* the aqueous cleavage of the Al-O bond of [Al(OH)3-OSi(OH)3]⁻ (a cluster model of a silicate of Al) by H3PO4, 3 further explicit waters, etchant at 1 mol/L, an alternative to the lowest path found, a path on which the metal first binds the new group: PBE0-D3(BJ)/SMD//B3LYP-D4 (remark: this method missed its lab check; the metal has fewer neighbors than in many solids, so may react far more easily than its film; the metal may hold too few waters; ωB97M-V's barriers on metals are below measured ones; forms with a further bridge, which can be much lower, were left out) Gibbs energy barrier at 25 °C (largest rise from the reactants or any minimum reached first) 48.3 kJ/mol
* wet chemical oxidation of the Si-Si bond of Si(OH)3-SiH3 (Si cluster model) with aqueous H2O2, no further explicit waters, etchant at 1 mol/L, an alternative to the lowest path found, one-step oxidation: DLPNO-CCSD(T)/CBS//B3LYP-D4 plus ωB97M-V/SMD solvation (remark: this method missed its lab check; a closed shell was kept, though an open one is lower) Gibbs energy barrier at 25 °C (largest rise from the reactants or any minimum reached first) 130.2 kJ/mol
* the aqueous cleavage of the Zr-N bond of Zr(OH)3-NHZr(OH)3 (a cluster model of the oxidised surface of a nitride of Zr) by OH⁻, 3 further explicit waters, etchant at 1 mol/L, hydrolysis: LC-ωPBE-D3(BJ)/SMD//B3LYP-D4 (remark: this method missed its lab check; rough, as its top isn't a saddle; the metal has fewer neighbors than in many solids, so may react far more easily than its film; the metal may hold too few waters; ωB97M-V's barriers on metals are below measured ones; forms with a further bridge, which can be much lower, were left out) Gibbs energy barrier at 25 °C (largest rise from the reactants or any minimum reached first) 45.6 kJ/mol, log10 of the Eyring rate per bond in s⁻¹ (25 °C, 1 mol/L of etchant) 4.8
* neutral Si–N hydrolysis of Si(NH2)2F-NHSiH3 (Si3N4 cluster model) in water, 1 further explicit water, in pure water, an alternative to the lowest path found, associative path: DLPNO-CCSD(T)/CBS//B3LYP-D4 plus ωB97M-V/SMD solvation (remark: this method missed its lab check; ωB97M-V's Si-N barriers are far below those from measured etch rates) Gibbs energy barrier at 25 °C (largest rise from the reactants or any minimum reached first) 84.1 kJ/mol
* Si–Si oxidation by HO2⁻(aq) in silicon modeled as the SiH(SiH3)F-SiH3 cluster, 3 further explicit waters, etchant at 1 mol/L, an alternative to the lowest path found, multistep oxidation: LC-ωPBE-D3(BJ)/SMD//B3LYP-D4 (remark: this method missed its lab check; rough, as a constrained structure stands in for a saddle) Gibbs energy barrier at 25 °C (largest rise from the reactants or any minimum reached first) 49.1 kJ/mol
* the aqueous oxidation of the Si-H bond of SiH2F-H by peracetic acid, 3 further explicit waters, etchant at 1 mol/L, multistep oxidation: LC-ωPBE-D3(BJ)/SMD//B3LYP-D4 (remark: this method missed its lab check) Gibbs energy barrier at 25 °C (largest rise from the reactants or any minimum reached first) 102.5 kJ/mol, log10 of the Eyring rate per bond in s⁻¹ (25 °C, 1 mol/L of etchant) -5.2
* hydrolysis of the Si-H bond of Si(GeH3)F2-H (SiGe cluster model) in water, 3 further explicit waters, in pure water, associative path: DLPNO-CCSD(T)/CBS//B3LYP-D4 plus ωB97M-V/SMD solvation (remark: this method missed its lab check) Gibbs energy barrier at 25 °C (largest rise from the reactants or any minimum reached first) 76.7 kJ/mol, log10 of the Eyring rate per bond in s⁻¹ (25 °C, in pure water) -0.6
* the aqueous cleavage of the Si-C bond of Si(OH)3-CH2SiH3 (a cluster model of SiC or SiCO) by water, 1 further explicit water, in pure water, an alternative to the lowest path found, dissociative path: ωB97M-V/SMD//B3LYP-D4 (remark: this method missed its lab check; rough, as a constrained structure stands in for a saddle) Gibbs energy barrier at 25 °C (largest rise from the reactants or any minimum reached first) 216.0 kJ/mol